Calculated properties

With PBE, we obtain for zincblende SiGe a relative total energy (Cm phase taken as zero) of 9.33 meV per atom.
Calculations on zincblende carborundum with PBE+D4 yield a relative total energy (Cm phase taken as zero) of -881.0 meV per atom.
Calculations on wurtzite ZnS in P63mc (started as wurtzite) with Stillinger-Weber (force field) yield a relative total energy (Cm phase taken as zero) of -0.01 meV per atom.
With bond-order (force field), we obtain for Cd2SeTe in P-4m2, No. 115 a relative total energy (Cm phase taken as zero) of -2.90 meV per atom.
Calculations on SiSn in Pm-3m with PET-OMat-S (machine-learned potential) yield a relative total energy (Cm phase taken as zero) of 359.4 meV per atom.
Calculations on B-Ta2O5 in C2/c with MACE-MPA-0 (machine-learned potential) yield a relative total energy (Cm phase taken as zero) of -54.85 meV per atom.
With r2SCAN+D4, we obtain for MgZnO2 in P3m1 (remark: doubtful: it includes the strain energy of another functional's geometry) a relative total energy (Cm phase taken as zero) of 0.86 meV per atom.
Calculations on ilmenite cadmium metastannate with SCAN (remark: doubtful: it includes the strain energy of another functional's geometry) yield a relative total energy (Cm phase taken as zero) of -130.2 meV per atom.